DFT results

formula  symmetry  theory  theoretical lowest direct bandgap [eV]
bismuth aluminum oxide (BiAlO3)  Pnma, No. 62  hybrid DFT (HSE06)  3.69